First-principles data

formula; space group; theory; remark; result
Nd7DySe8; Fm-3m; r²SCAN+rVV10; -; formation energy -2.12 eV per atom
tetragonal Tl₂Hg₅Te₈; I4̄m2, no. 119; r²SCAN+rVV10; -; "density 7.64 g/cm³; energy above competing phases 32 meV/atom; cohesive energy 2.05 eV/atom"
monoclinic CuBe₁₅O₁₆; Cm, no. 8; r2SCAN; the magnetic order is undecided; "largest atomic moment 0.68 μB; magnetisation 0.05 T; lead of parallel spins over the best other order 0.0 meV per magnetic atom"
monoclinic NiIrSb₆; C2/m, no. 12; r²SCAN+rVV10; -; "shear modulus 51 GPa; Young's modulus 129 GPa"